With DFT-r2SCAN, we obtain for Te3Se8IO3 (space group P1) (middle pair) (remark: doubtful: it includes the strain energy of another functional's geometry) an energy of the pair relative to the two isolated defects of -1.088 eV.
Calculations on monoclinic Li10Ga2SeS7 (space group Pm) (dopants on mutually distant sites) with DFT-PBEsol yield an energy of the pair relative to the two isolated defects of -0.009 eV.
With DFT-r2SCAN, we obtain for Sc7BiTe2Se2 (space group P1) (close pair) (remark: doubtful: it includes the strain energy of another functional's geometry) an energy of the pair relative to the two isolated defects of -1.172 eV.
Calculations on monoclinic Ni12CrGe5 (space group C2/m) (near configuration) with DFT-HSE06 (remark: doubtful: it includes the strain energy of another functional's geometry) yield an energy of the pair relative to the two isolated defects of 0.507 eV.
Calculations on triclinic Mg4Sc4Sn4PN11 (space group P1) (dopants on mutually distant sites) with SCAN+rVV10 (remark: doubtful: it includes the strain energy of another functional's geometry) yield an energy of the pair relative to the two isolated defects of -0.709 eV.
With SevenNet-l3i5+D3(BJ) (machine-learned potential), we obtain for trigonal Cd5InHg2Zn4S12 (space group P3m1) (dopants on mutually distant sites) (remark: doubtful: the cells may differ in a second way, such as a distortion that only some of them made, so their differences needn't come from the stated change) an energy of the pair relative to the two isolated defects of 0.203 eV.
With PET-MAD-S 1.6 (machine-learned potential), we obtain for Sc10TaGe5 (space group Amm2) (far pair) an energy of the pair relative to the two isolated defects of 0.208 eV.
Calculations on monoclinic Pd9Te16N2 (space group C2/m) (near configuration) with N12 (remark: doubtful: it includes the strain energy of another functional's geometry) yield an energy of the pair relative to the two isolated defects of -0.453 eV.
With r2SCAN+D3(BJ), we obtain for In9Ga3SbSe11 (space group P3) (far pair) an energy of the pair relative to the two isolated defects of -0.279 eV.
Calculations on orthorhombic Pd11SiIn4 (space group Immm) (intermediate pair) with DFT-r2SCAN (remark: doubtful) yield an energy of the pair relative to the two isolated defects of -0.625 eV.
With GFN1-xTB (tight binding), we obtain for monoclinic ordered Si0.5Ge8.5C (space group Pm) (dopants on mutually distant sites) (remark: doubtful: it includes the strain energy of another functional's geometry) an energy of the pair relative to the two isolated defects of 0.047 eV.
With DFT-HSE06, we obtain for monoclinic CuAu11Si2 (space group Cm) (near configuration) (remark: doubtful: it includes the strain energy of another functional's geometry) an energy of the pair relative to the two isolated defects of 0.105 eV.
With HSE03, we obtain for orthorhombic Y4IrSi7 (space group Cmmm) (near configuration) (remark: doubtful: it includes the strain energy of another functional's geometry) an energy of the pair relative to the two isolated defects of 3.292 eV.
Calculations on triclinic In7GaGeP7 (space group P1) (intermediate pair) with r2SCAN+D3(BJ) yield an energy of the pair relative to the two isolated defects of -0.001 eV.
With r2SCAN+D3(BJ)-ATM+SOC, we obtain for Pt12HfIn7 (space group P3m1) (far pair) (remark: doubtful: it includes the strain energy of another functional's geometry) an energy of the pair relative to the two isolated defects of -0.431 eV.
With DFT-PBEsol, we obtain for triclinic Cd5RuTe6 (space group P1) (near configuration) (remark: doubtful) an energy of the pair relative to the two isolated defects of -2.013 eV.
Calculations on Al13Ge2P10Sb5 (space group C2) (far pair) with DFT-r2SCAN yield an energy of the pair relative to the two isolated defects of -0.150 eV.
Calculations on monoclinic Zr2Pt4S6AsSe5 (space group Cm) (near configuration) with rVV10 (remark: doubtful: the result may have an error that comes from the set-up or the analysis) yield an energy of the pair relative to the two isolated defects of -0.136 eV.
Calculations on Ag2Cu4O7F (space group C2) (far pair) with PBEsol+D3(BJ) (remark: doubtful: it includes the strain energy of another functional's geometry) yield an energy of the pair relative to the two isolated defects of -0.075 eV.
With HSE06+D3(BJ), we obtain for monoclinic Ga8RhSe7 (space group C2/m) (near configuration) (remark: doubtful: it includes the strain energy of another functional's geometry) an energy of the pair relative to the two isolated defects of -1.498 eV.
Calculations on monoclinic Zn2Pt19Ag15 (space group Cm) (intermediate pair) with BEEF-vdW (remark: doubtful: it includes the strain energy of another functional's geometry) yield an energy of the pair relative to the two isolated defects of -0.118 eV.
With PET-MAD-S 1.6 (machine-learned potential), we obtain for monoclinic Sr2Ca2La4In7Sn (space group Cm) (near configuration) an energy of the pair relative to the two isolated defects of 0.060 eV.
Calculations on triclinic Y7AuO12 (space group P1) (intermediate pair) with DFT-HSE06 (remark: doubtful: two programs disagree under PBEsol) yield an energy of the pair relative to the two isolated defects of -1.780 eV.
With HISS, we obtain for Y3Ta6ON11 (space group Amm2) (close pair) (remark: doubtful: it includes the strain energy of another functional's geometry) an energy of the pair relative to the two isolated defects of 0.133 eV.